Simulation summary

Within optB86b-vdW on r²SCAN geometries, dissolved Ir in TaSi2 (P6222) (rich limits set by the pure elements or spontaneous vacancies, ignoring other compounds) (remark: the same calculation in r2SCAN missed its lab check; this route is in doubt) is found to have an equilibrium activation energy of diffusion by Ta vacancies, from its most stable site (Ta-rich) of 9.47 eV and an equilibrium activation energy of diffusion by Ta vacancies, from its most stable site (Si-rich) of 7.02 eV.
The band of the O-H stretch of weakly hydrogen-bonded OH bonded to Si (the higher in wavenumber of 2 such; 2 modes per cell) at the reacting site before the step O-SiMe3* + Si2Cl6 → O-Si(SiCl3)Cl2* + SiMe3Cl (earlier: SiMe3(NMe2) binds at O-H and loses NMe2 as HNMe2; SiCl3 = trichlorosilyl) on α-cristobalite SiO2(101) with 4.9 single silanols per nm² (1.6 nm² cell) was studied in r²SCAN+rVV10 (remark: such values missed their lab check in r2SCAN+rVV10), where its harmonic wavenumber of the band's lowest mode equals 3743 cm-1 and its harmonic wavenumber of the band's highest mode equals 3760 cm-1.
Within HISS, a C substitutional on O in periclase (MgO) (net magnetization 2 μB (q = +2), 3 μB (q = +1)) (remark: one charge is never the lowest (negative U)) is found to have a mass-weighted displacement ΔQ between the charge states (+2/+1) of 5.47 amu^½ Å and a largest displacement of an atom between the charge states (+2/+1) of 0.98 Å.
Within r2SCAN, densified a-SiO2 with one extra La atom (total charge +1, E_F halfway between the band edges, sample mean over cells with the metal at each cell's lowest-energy site) (remark: not checked against measurements; the glass is a bond-switching model) is found to have a solution energy (against bulk La) of -1.85 eV and a solution energy (against a free La atom) of -5.78 eV.
A C atom (bonded to 2 H, C and S) of intact adsorbed EtSH on surface-fluorinated monoclinic HfO2(001) bearing 7.6 bridging fluorine atoms per square nanometer (θ = 0.95 nm⁻²) was studied in PBEsol ΔSCF on r²SCAN+rVV10 geometries (remark: its lab check passed, but had no case like this; one of several forms of this termination; the surface is metastable, as it has a lower form), where its core-level C 1s binding energy (from the vacuum level of the adsorbate-free surface, calibrated to one measured line) equals 291.17 eV.
A Ta substitutional on Ti in rutile (TiO2) (charge 0, spin 1/2, about C2v symmetry, nucleus: Ti with 6 O at 1.86 to 2.03 Å, 2.86 Å from the atom with the most spin, the lower in isotropic coupling's size of 2 such) was studied in HSE06 (remark: the defect's images may have set the spin's place), where its net spin on the atom (in its Voronoi cell) equals 0.070 electrons, its net s spin on the atom (in its PAW sphere) equals 0.001 electrons and its net d spin on the atom (in its PAW sphere) equals 0.070 electrons.
the product complex of the gas-phase protolysis Sc(Me-amd)3 + CH3OH → Sc(Me-amd)2(CH3O) + HMe-amd (singlet; HMe-amd: N,N'-dimethylacetamidine, Me-amd: N,N'-dimethylacetamidinate) was studied in ωB97M-V//ωB97X-D3(BJ) (remark: not checked against measurements), where its enthalpy at 298 K relative to the separated reactants equals -90.0 kJ/mol.
Within r²SCAN + T-matrix and Boltzmann transport, a Co substitutional on B in zincblende BN (charge state 0, 2 unpaired spins) (remark: this method missed its lab check; leaves out scattering by the defect's spin or reorientation; rough, as its electronic state depends on the k-points; the force constants are rough) is found to have a threshold defect concentration (lowering the lattice thermal conductivity at 300 K by 10%) of 2.6e+18 cm⁻³ and a threshold defect concentration (lowering the lattice thermal conductivity at 300 K by 50%) of 4.3e+19 cm⁻³.
Within HISS + transition-state theory with r²SCAN prefactors, a-In-Ga-Mg-O (In:Ga:Mg = 1:1:1) containing an H_i defect (simulation cell of 154 atoms, sample ID 1) (remark: a learned potential made the glass; the activation energy is too high, to judge by measurements on In-Ga-Zn oxides; corrected for the glass's own relaxation) is found to have a log10 of the defect's diffusivity in cm²/s (charge +1, at 100 °C) of -22.3, a log10 of the defect's diffusivity in cm²/s (charge +1, at 200 °C) of -17.6, a log10 of the defect's diffusivity in cm²/s (charge +1, at 300 °C) of -14.6 and a log10 of the defect's diffusivity in cm²/s (charge +1, at 400 °C) of -12.5.
Within RPBE//rev-vdW-DF2, the reaction SiH2Cl2* → SiHCl2* + H* on Si-terminated Mo3Si(110) precovered with 8.9 Cl per nm² (1.35 nm² cell) (remark: it may split as it lands; the barrier may be too low, as DFT didn't follow the whole path; the reactant is unbound in this method, so this means little) is found to have an activation barrier from the adsorbed reactant of 3.03 eV.
An O atom (bonded to 3 In and 1 Ga; 3.42 Å from the defect) at interstitial H (charge -1; as a hydroxyl; nearest metals In at 2.4 Å, Ga at 2.4 Å, Ga at 2.5 Å, Ga at 2.8 Å and Ga at 3.1 Å) in amorphous ternary oxide containing indium and gallium in a mole ratio of 1 to 1 was studied in LAK on r²SCAN geometries (remark: such values missed their lab check; a learned potential made the glass; it may ionize in a larger cell; metals trap two of the electrons, and in HSE06 such forms are almost never as stable as charge +1), where its quadrupole coupling C_Q of ¹⁷O equals 2.99 MHz.
Within ωB97M-V//ωB97X-D3(BJ), the gas-phase dissociative electron attachment e⁻ + SeCl(NEt2) → Se(NEt2)⁻ + Cl (remark: not checked against measurements) is found to have a thermochemical threshold energy at 0 K of 1.07 eV.
Hf-doped Sr5Ti4O13 (Ruddlesden-Popper phase, 1 Ti replaced per 2 formula units) (C2, zero stress) was studied in r²SCAN+rVV10 (remark: not checked against measurements), where its mean bond length of Sr equals 2.707 Å, its shortest bond of Sr equals 2.465 Å, its effective coordination number of Sr equals 10.2, its largest displacement of Sr from its ideal site equals 0.10 Å, its mean bond length of Ti equals 1.955 Å and its shortest bond of Ti equals 1.926 Å.
Within HSEsol, Ca on Ga's site next to Sn on Ga's site in β-Ga2O3 (C2/m) (in its lowest form at each charge) (remark: not checked against measurements) is found to have a relaxation volume (charge +1, Fermi level at the valence band top) of 15.7 Å³ and a relaxation volume (charge +1, Fermi level at the conduction band bottom) of 22.8 Å³.
the gas-phase protolysis YCl3 + N2H4 → Y(NH2NH)Cl2 + HCl was studied in collision-limit rate theory on PBE0-D3(BJ)//ωB97X-D3(BJ) (remark: the same calculation in ωB97M-V missed its lab check on rates; no saddle was found, and the real rate may be far lower; the pair may be trapped as a complex), where its log10 of an upper bound on the rate constant in cm³ molecule⁻¹ s⁻¹ (100 °C, high-pressure limit) equals -16.7, its log10 of an upper bound on the rate constant in cm³ molecule⁻¹ s⁻¹ (200 °C, high-pressure limit) equals -15.2, its log10 of an upper bound on the rate constant in cm³ molecule⁻¹ s⁻¹ (300 °C, high-pressure limit) equals -14.2 and its log10 of an upper bound on the rate constant in cm³ molecule⁻¹ s⁻¹ (400 °C, high-pressure limit) equals -13.5.
Within HSE06 on r²SCAN geometries, a Zn atom (bonded to 4 O at 1.89 to 2.03 Å) in amorphous In-Ga-Zn oxide (In:Ga:Zn = 2:1:3) (defect-free, quenched sample 5) (remark: such values missed their lab check; a learned potential made the glass) is found to have a quadrupole coupling C_Q of ⁶⁷Zn of -25.5 MHz.